Simulation summary

According to DD-RSH-CAM with spin-orbit coupling, Y2HgO4 (P-3m1) has a calculated energy band gap of 4.7 eV.
At the Boltzmann equation in r2SCAN, with Hf's mass set to 40 level, Ca6HfS8 (Fm-3m) (temperature: 300, mass of: Hf, mass: 40.0) shows a coherence fraction κ_C/(κ_P + κ_C) at 300 K from r2SCAN BTE calculations with one element's mass modified of 5.47 %, a four-phonon contribution to the total scattering rate of heat-carrying phonons at 300 K with one element's mass modified (BTE, r2SCAN) of 6.2 %, a phonon MFP at 50% κ_L accumulation at 300 K from the r2SCAN BTE with the atomic mass of one element modified of 34.6 nm, an a-axis lattice thermal conductivity κ_lat at 300 K with mass substitution on one element (r2SCAN, phonon BTE) of 5.87 W/m·K, a κ_L along b at 300 K (r2SCAN, phonon BTE, modified mass for one element) of 5.87 W/m·K and a κ_L along c at 300 K (r2SCAN BTE, mass of one atomic species changed) of 5.87 W/m·K.
According to DFT (r2SCAN), silver orthosilicate (P42/n) has a LTC in the direction of easiest heat flow at 300 K from the phonon Boltzmann equation at the r2SCAN level of 1.15 W/m·K.
According to hybrid DFT (HSE06), Zn2BeO3 (Cmc21) has a p-type Fermi surface complexity factor calculated with the HSE06 hybrid functional of 1.4, a smallest eigenvalue of the HSE06 hole effective mass tensor of 1.43 m₀, a HSE06 hole effective mass along the heaviest direction of 3.28 m₀, a minimum vertical separation between the two highest valence bands near the VBM (HSE06) of 0.01 eV, an assured valence-band Fermi surface complexity factor N_v*K* from HSE06 of 1.4 and an assured DOS mass m_d* for holes from HSE06 of 2.34 m₀.
According to DFT (r2SCAN), Nb2Sn (I4/mmm) has an incompressibility of 162 GPa.
At the DFT (r2SCAN) level, ScCu2 (I4/mmm) shows a width of the photon-energy interval showing hyperbolic behaviour of 0.00 eV, a chroma in the L*a*b* color space of 7, a lightness in CIE L*a*b* colour space of 72, an a* of 2, a CIELAB yellow-blue coordinate b* of -7 and a minimum ħω_p over polarizations of 4.11 eV.
According to DFT (r2SCAN), MnPd4Au3 (I4/mmm) has an atomic volume of 16 Å3/atom.
At the r2SCAN+DMFT at 600 K with a fixed double counting level, ErNiSb2 (P4/nmm) (remark: with mostly assumed scattering) shows a κ_el (DMFT, PM phase, T = 600 K) of 45.3 W/m·K.
At the r2SCAN with independent particles and HSE06's gap level, Gd2TiO5 (Pnma) shows an Abbe number (ν_d) of 36.9, a spread of the absorption onset energy E_onset between polarisations of 0.27 eV, an independent-particle electronic dielectric constant of 4.04, a theoretical maximum solar cell efficiency for a film 30 nm thick of 0.0 % and an absorption coefficient at 589 nm of 0.00 per μm.
According to DFT (r2SCAN), CoPtAl (Cmcm) has a ρ of 11.52 g/cm^3, a decomposition energy (negative if stable) of 141 meV/atom, a crystal binding energy relative to isolated atoms of 5.25 eV/atom and a Fermi-level density of states of 0.39 per eV per atom.
According to ensemble Monte Carlo (on r2SCAN's valleys corrected by HSE06, with an input set by hand), Ba2ZnAs2 (Ibam) (bands: hse06, direction: fastest, kelvin: 300, field: 100, length: 50, screening: 0.0246) (remark: with an input chosen by hand) has a Monte Carlo electron mobility along the field of 100 cm²/Vs.
At the DFT (r2SCAN) level, the (11-3) surface of Pt8Si2B (C2/m) shows a workfunction of 5.1 eV.
According to DFT (r2SCAN), Ti2VC3 (Immm) has an electrical resistivity of a square nanowire 8 nm wide at 300 K (r2SCAN) of 32.8 μΩ-cm.
According to r2SCAN+U, PdCrSbO6 (P42nm) (remark: without scattering by spins) has a κ_L along a at 300 K (BTE, r2SCAN+U) of 25.15 W/m·K, a lattice thermal conductivity along the b axis at 300 K (BTE, r2SCAN+U) of 25.15 W/m·K, a lattice thermal conductivity along the c axis at 300 K (BTE, r2SCAN+U) of 36.88 W/m·K, a r2SCAN+U Boltzmann-transport lattice thermal conductivity κ_l along the highest-κ direction at 300 K of 36.88 W/m·K and an average lattice thermal conductivity of the isotopically pure crystal at 300 K (BTE, r2SCAN+U) of 29.66 W/m·K.
At the DFT (r2SCAN) level, CdTi3N2 (P63/mmc) shows a shear modulus of 107 GPa and a tensile modulus of 264 GPa.
According to r2SCAN, of the electrons alone, at long wavelengths, CdZnTe2 (I-42d) has a Δn of 0.022 and a RI of 2.775.